{"formula": "rhombohedral Ba₃Ni₂O₆", "sg": "R-3c", "case": "temperature: 300", "xc": "r2SCAN+U", "four-phonon contribution to the total scattering rate of heat-carrying phonons at 300 K (BTE, r2SCAN+U) [%]": 5.0, "MFP above which phonons contribute half of κL at 300 K from the Boltzmann transport equation with r²SCAN+U [nm]": 37.4}
{"formula": "rhombohedral MgMn(BO₃)₂", "sg": "R-3", "case": "temperature: 300", "xc": "r2SCAN+U", "four-phonon contribution to the total scattering rate of heat-carrying phonons at 300 K (BTE, r2SCAN+U) [%]": 3.7, "MFP above which phonons contribute half of κL at 300 K from the Boltzmann transport equation with r²SCAN+U [nm]": 41.8}
{"formula": "trigonal Mg₂NiO₃", "sg": "P-3m1", "case": "temperature: 300", "xc": "r2SCAN+U", "four-phonon contribution to the total scattering rate of heat-carrying phonons at 300 K (BTE, r2SCAN+U) [%]": 6.1, "MFP above which phonons contribute half of κL at 300 K from the Boltzmann transport equation with r²SCAN+U [nm]": 38.8, "enhancement of lattice thermal conductivity by isotopic purification at 300 K (r2SCAN+U) [%]": 6.8}
{"formula": "cubic Mg₃NiO₄", "sg": "Pm-3m", "case": "temperature: 300", "xc": "r2SCAN+U", "four-phonon contribution to the total scattering rate of heat-carrying phonons at 300 K (BTE, r2SCAN+U) [%]": 5.9, "MFP above which phonons contribute half of κL at 300 K from the Boltzmann transport equation with r²SCAN+U [nm]": 204.7}